Calculated properties

With DFT-r2SCAN, we obtain for Pd3In in Pm-3m a density of states within about 0.4 eV of the Fermi level of 0.728 states/eV per atom, a shear modulus (Hill average) of 40.38 GPa, a Young's modulus (Hill average) of 111.8 GPa, an elastic constant C11 of 185.3 GPa, an elastic constant C12 of 149.9 GPa and an elastic constant C44 of 69.37 GPa.

Calculations on PtPdSi in P4/nmm with MGGAC yield a density of states within about 0.4 eV of the Fermi level of 0.198 states/eV per atom.

Calculations on silver-site indium (In_Ag) (4-fold site) in Sr2Ag3ZnAl4 in C222 (1 in 9) with DFT-PBEsol yield a density of states within about 0.4 eV of the Fermi level of 0.452 states/eV per atom.

Calculations on neutral antisite titanium on the niobium sublattice (Ti_Nb) (next to 4 Cu, 8 Nb and 2 Ti) in TiNb2Cu in P4mm (32-atom cell) with DFT-r2SCAN yield a density of states within about 0.4 eV of the Fermi level of 1.002 states/eV per atom.

With r2SCAN+SOC, we obtain for a neutral Sn-on-Ga antisite in Zr4GaSnC2 in P-6m2 (32-atom cell) a density of states within about 0.4 eV of the Fermi level of 0.309 states/eV per atom.

With rVV10, we obtain for Ti2Pt3Se10 in C2/m a density of states within about 0.4 eV of the Fermi level of 0.371 states/eV per atom.

With HISS, we obtain for a neutral vacant copper site (Va_Cu) in ZrNi4Cu in F-43m (24-atom cell) a density of states within about 0.4 eV of the Fermi level of 0.437 states/eV per atom.

Calculations on zirconium-site titanium (Ti_Zr) in ZrNi2Al5 in I4/mmm (1 in 5) with optB86b-vdW yield a density of states within about 0.4 eV of the Fermi level of 0.319 states/eV per atom.